DFT results

At the DFT (r2SCAN) level, the orthorhombic InGaAsP (012) surface in I212121 shows a surface energy σ of 0.7 J m⁻².
At the r²SCAN+U level, monoclinic yttrium molybdenum oxide (Y2MoO6) in P2/c shows a net magnetization of 0.0 μB/atom.
At the DFT (r2SCAN) level, TaMn11Ga3Sn in Pm-3m shows a ρ_calc of 7.60 g/cm^3, a decomposition energy ΔE_d (compound minus competing phases) of 25 meV atom⁻¹, an atomisation energy per atom of 3.58 eV/atom and a density of states at the Fermi level of 0.48 per eV per atom.
At the DFT (r2SCAN) level, orthorhombic La2BiSbO4Se2 in Amm2 shows a mean atomic volume of 19 Å³/atom.